ordered Mg<sub>0.75</sub>Hg<sub>0.25</sub>Se (space group P-43m, no. 215) was studied in PBEsol (remark: doubtful: two programs disagree under PBEsol), where its transverse elastic wave velocity in the polycrystal equals 1.791 km/s and its θ<sub>D</sub> from the mean sound velocity equals 200.6 K. tetradymite-type Bi2Te2Se (space group R-3m) (+3% uniaxial strain along [1-100]) was studied in HSE06+D3(BJ), where its average volume per atom equals 30.9 Å^3/atom. CsRbCaThSe4 (space group P2/m) was studied in Hartree-Fock (remark: doubtful: it includes the strain energy of another functional's geometry), where its ΔE<sub>mix</sub> vs. P2/m Rb<sub>2</sub>CaThSe<sub>4</sub> and P2/m Cs<sub>2</sub>CaThSe<sub>4</sub> equals -2.459 meV atom⁻¹. Within CHGNet 0.3.0 (machine-learned potential), Ba<sub>2</sub>RuZnO<sub>6</sub> (space group Fm-3m, no. 225) (uniaxial [111] strain of +2%, laterally clamped) (remark: not the ground state) is found to have a min. optical phonon freq. at Γ (imag. as negative) of -75.13 cm^-1. Ag<sub>2</sub>CdVS<sub>2</sub>Te<sub>2</sub> (space group Fmm2, no. 42) was studied in PBEsol+SOC, where its total magnetic moment per atom equals 0.13 μB/atom. Sr<sub>4</sub>Cd<sub>3</sub>AgIn<sub>4</sub> (space group Pm, no. 6) was studied in r2SCAN, where its average volume per atom equals 28.8 Å^3/atom. Within LDA, BeCd<sub>2</sub>Te<sub>3</sub> (space group P3m1, no. 156) is found to have an average volume per atom of 28.8 Å^3/atom. Within HSE06, NbTiMo<sub>2</sub> (space group F-43m, no. 216) (same cell size and shape as NbWMo<sub>2</sub>) is found to have a density of states within about 0.2 eV of the Fermi energy of 0.918 states/eV per atom and an avg. Fermi velocity v<sub>F</sub> of 6.194 10⁵ m/s.